| Compound | Space group | System | Theory | Result |
|---|---|---|---|---|
| Ir₂B₃ | P6₃/mmc, hexagonal | - | r2SCAN+D3(BJ)-ATM | computed band gap 0.00 eV |
| YZr₂Ga | Cmcm, orthorhombic | (010) surface plane, 10.3 Å slab | HSE06 | work function 3.08 eV |
| InAu₂Sb | R-3m, rhombohedral | (11-20) surface plane, 4.2 Å slab | r²SCAN | work function 4.18 eV |
| InGa₂Al₂B₃P₈ | P2, monoclinic | - | MGGAC | mean electron mass 0.49 electron masses |